First-principles data

Calculations on Ti3MoN2 (space group Imm2) with DFT (PBEsol) yield a mean atomic volume of 12.2 Å³ per atom. With DFT (LDA), we obtain for hexagonal Zr6VTe2 (space group P-62m, hexagonal) a mean atomic volume of 20.5 Å³ per atom. With DFT (r2SCAN), we obtain for wurtzite MgSe (space group P63mc, hexagonal) a mean atomic volume of 26.3 Å³ per atom. Calculations on orthorhombic ordered Zr0.5Ti0.5O2 (space group Pmma, orthorhombic) with DFT (PBEsol) yield a mean atomic volume of 12.7 Å³ per atom.